Computed values

Crystal	Space group	Functional	Remark	Mixing energy relative to Ba$_2$MgMoO$_6$ and Ca$_2$MgMoO$_6$ in the Fm-3m structure [meV atom⁻¹]
BaCaMgMoO$_6$	F-43m	WC	doubtful: the cell and its end members may not have kept one structure	16.57